When the elementary step Ta(CH$_{3}$)$_{3}$Cl$_{2}$* → Ta(CH$_{2}$)(CH$_{3}$)$_{2}$Cl$_{2}$* + H* on the Al termination of Al$_{3}$Ta(110) at 17.9 nm⁻² Ta precoverage (slab cell with a surface area of 1.4 nm²) is calculated with r2SCAN+rVV10//rev-vdW-DF2 (remark: the same calculation in rev-vdW-DF2 missed its lab check on clean surfaces' barriers; it binds differently on the clean surface), the energy of the transition state less that on the clean surface, both relative to the gas is -6.14 eV.
When dissociation of adsorbed Rh(hfac)(CO)$_{2}$ into adsorbed Rh(hfac)(CO) and adsorbed CO on Rh(111) carrying 11.4 preadsorbed Al atoms per nm² (1.57 nm² cell, hfac: hexafluoroacetylacetonate) is calculated with rev-vdW-DF2 (remark: this method missed its lab check on clean surfaces' barriers; the layer has a lower arrangement that the search missed; the surface itself rearranges; the search may have missed a lower arrangement of the layer; it binds differently on the clean surface), the energy of the transition state less that on the clean surface, both relative to the gas is -1.81 eV.